Calculated properties

bcc W asymmetric Σ75 (3 -4 0)/(2 -11 10) GB, 52.2° misorientation, with interstitial O, number 38 of 117 candidate sites, most stable first, ranked by a machine-learned force field, solute areal density 0.66 nm⁻²
functional: RPBE
remark: not checked against measurements
energy of segregation from the most favorable bulk W site (negative for exothermic segregation): -1.93 eV